Simulation summary

r2SCAN gives Mn5Cr4V [P4/mmm, no. 123] an interband ε2 (3 eV) of 16 and an interband ε2 (5 eV) of 10.